Compound & Space group & System & Functional & Remark & Ionization potential [eV] \\
\hline
ZrSn$_{2}$SSe$_{5}$ & Cm & 2D slab, 1-layer slab & DFT (LDA) & doubtful & 6.09 \\
La$_{2}$WN$_{4}$ & Fddd & (010) face, 10.6-Å-thick slab & DFT (r2SCAN) & - & 4.20 \\
scandium dioxide & C2/m & (010) face, 8.4-Å-thick slab & hybrid DFT (HSE06) & - & 5.47 \\
RbIF & - & (101) slab, approximately 8 Å thick, indexed in the ordered unit cell, with Cs on the outermost Rb sites & HISS & - & 4.98 \\
NaAlSe2 & I-42d & (110) surface, 9.4 Å film & revTPSS & - & 5.64 \\
Li2PtH6 & Fm-3m & (111) surface, 15.3 Å film & WC & - & 6.31 \\
MgCd2S3 & Immm & (010) surface, 10.7 Å film & hybrid DFT (HSE06) & - & 5.69 \\
Sr$_{2}$Pb & Pnma & (001) face, 15.1-Å-thick slab & DFT (r2SCAN) & - & 2.59 \\
Bi$_{2}$O$_{2}$BrI & P4mm & 2D slab, 2L & DFT (r2SCAN) & doubtful & 6.82 \\
RbKS & Pnma & (001) surface, 9.4 Å film & MGGAC & - & 3.05 \\
InGa$_{4}$AlSb$_{6}$ & Cm & (010) face, 19.6-Å-thick slab & DFT-PBEsol & - & 4.54 \\
CuSbSe & Pnma & (010) face, 6.1-Å-thick slab & hybrid DFT (HSE06) & - & 5.27 \\